Calculated properties

| crystal | space group | case | functional | minimum Sn–Te interatomic distance in charge state +4 [Å] | off-centre displacement of the Sn atom at charge +4 [Å] | minimum Sn–Cd interatomic distance in charge state +2 [Å] | off-centre displacement of the Sn atom at charge +2 [Å] | minimum Sn–Mg interatomic distance in charge state -2 [Å] | off-centre displacement of the Sn atom at charge -2 [Å] |
|---|---|---|---|---|---|---|---|---|---|
| cubic ordered Mg0.75Cd0.25Te | P-43m | tin-for-tellurium substitution, alloy with an ordered atomic arrangement | HSE | 2.94 | 2.16 | 2.83 | 2.01 | 2.67 | 0.27 |